DFT results

compound	case	functional	remark	Ag 3d XPS chemical shift vs. Ag on the Zn site (q = -1) [eV]
zincite (ZnO)	nearest-neighbor Si_{Zn}–Ag_{Zn} pair, charge +1, atom: Ag with 4 O at 2.21 to 2.44 Å, part of the defect	PBEsol ΔSCF on r2SCAN geometries	such values missed their lab check, which had only other elements	0.96